Calculated properties

[DFT-LDA] Sr4Mg3, (110) surface slab, ca. 9 Å thick: N(E) within ~0.2 eV of EF = 0.751 states/eV per atom
[rev-vdW-DF2] ordered MgAcGeI0.5Br0.5 (space group #10): mass per unit volume = 5.510 g/cc, average nearest-neighbor distance = 2.998 Å, unit-cell parameter a = 7.899 Å, unit-cell parameter b = 4.567 Å, cell parameter along the c axis = 14.48 Å, lattice parameter β (conventional cell) = 99.42 °
[DFT-LDA] ZrNi8Zn3 (space group P3m1), neutral Zn vacancy (next to 12 Ni and 4 Zn), 36-atom cell: N(E) within ~0.4 eV of EF = 1.081 states/eV per atom
[GGA-PBEsol] MoAlN2 (space group #156): N(E) within ~0.4 eV of EF = 0.616 states/eV per atom